With rev-vdW-DF2, we obtain for Co(CO)2(NO)(ads) → Co(CO)(NO)(ads) + CO(ads) on Co(0001) (remark: this method missed its lab check; a ligand is bound by another atom than usual) an activation energy from the adsorbed reactant of 0.36 eV. With rev-vdW-DF2//r2SCAN+rVV10, we obtain for the reaction O-H* + O-Ta(NMe2)4* → (O)2Ta(NMe2)3* + HNMe2 (later ligand exchange; following O-H* + Ta(NMe2)5 → O-Ta(NMe2)4* + HNMe2; the grafted Ta is bonded to one O of the surface) on α-Al2O3(0001) hydroxylated to 15.3 bridging OH/nm² (1.37 nm² cell) (remark: r2SCAN+rVV10 missed its lab check on barriers; a lower path may exist) a barrier height ΔE‡ of 0.58 eV and a backward activation energy from the adsorbed product complex of 1.31 eV.